- amorphous In-Ga-Zn-O (In:Ga:Zn = 3:1:2), metal with a share of the trapped electrons at an O vacancy holding one H (charge -1; with two electrons trapped on metals): LAK on r²SCAN geometries (remark: such values missed their lab check; a learned potential made the glass; most sites may ionize in a larger cell; some sites aren't minima in HSE06; most sites are probably less stable than at charge +1) mean absolute ⁷¹Ga quadrupolar coupling constant C_Q over 6 sites where that atom is Ga 18.8 MHz, ⁷¹Ga nuclear quadrupole coupling constant C_Q (smallest absolute value, 6 sites with Ga in that position) 14.5 MHz, absolute ⁷¹Ga C_Q (highest of 6 sites where that metal is Ga) 24.0 MHz, 1σ site-to-site scatter of the unsigned ⁷¹Ga quadrupole coupling C_Q (e²qQ/h) for 6 sites where the atom in question is Ga 3.2 MHz
- amorphous In-Ga-Zn-O (In:Ga:Zn = 1:2:1), nearest metal to an H on metal at an O vacancy holding one H (charge -1; with two electrons trapped on metals): DFT (r2SCAN) (remark: such values missed their lab check; a learned potential made the glass; some sites may ionize in a larger cell; some sites aren't minima in HSE06; some sites include a lasting rearrangement of the glass; most sites are probably less stable than at charge +1) mean absolute ⁷¹Ga quadrupolar coupling constant C_Q over 15 sites where that atom is Ga 19.6 MHz, ⁷¹Ga nuclear quadrupole coupling constant C_Q (smallest absolute value, 15 sites with Ga in that position) 7.9 MHz, absolute ⁷¹Ga C_Q (highest of 15 sites where that metal is Ga) 34.2 MHz, 1σ site-to-site scatter of the unsigned ⁷¹Ga quadrupole coupling C_Q (e²qQ/h) for 15 sites where the atom in question is Ga 7.5 MHz, mean absolute quadrupolar coupling constant C_Q (e²qQ/h) of ⁷¹Ga over the 9 sites with 3 O and 1 H neighbours 21.3 MHz, mean absolute quadrupolar coupling constant C_Q (e²qQ/h) of ⁷¹Ga over the 6 sites with 4 O and 1 H neighbours 16.9 MHz
- amorphous In-Ga-Zn-O (In:Ga:Zn = 1:1:2), nearest metal to an H on metal at an O vacancy holding one H (charge +1): DFT (r2SCAN) (remark: such values missed their lab check; a learned potential made the glass; some sites include a lasting rearrangement of the glass) absolute ⁷¹Ga C_Q (highest of 9 sites where that metal is Ga) 18.2 MHz, 1σ site-to-site scatter of the unsigned ⁷¹Ga quadrupole coupling C_Q (e²qQ/h) for 9 sites where the atom in question is Ga 3.8 MHz
- amorphous InGaZnO4 with a low mass density of 5.24 g cm⁻³, nearest metal to an H on metal at an O vacancy holding two H (charge 0): DFT (r2SCAN) (remark: such values missed their lab check; a learned potential made the glass; some sites include a lasting rearrangement of the glass) mean absolute ⁷¹Ga quadrupolar coupling constant C_Q over 9 sites where that atom is Ga 17.0 MHz, ⁷¹Ga nuclear quadrupole coupling constant C_Q (smallest absolute value, 9 sites with Ga in that position) 12.2 MHz, absolute ⁷¹Ga C_Q (highest of 9 sites where that metal is Ga) 26.5 MHz, 1σ site-to-site scatter of the unsigned ⁷¹Ga quadrupole coupling C_Q (e²qQ/h) for 9 sites where the atom in question is Ga 5.2 MHz